{"compound": "triclinic C16H10Cu3N7S3", "space_group": "P1", "method": "r2SCAN+rVV10", "hydrogen 1s occupation number per atom": 0.6, "occupied H 1s band centre relative to the VBM [eV]": -7.58, "sulfur 3p occupation number per atom": 4.4, "occupied S 3p band centre relative to the VBM [eV]": -4.31}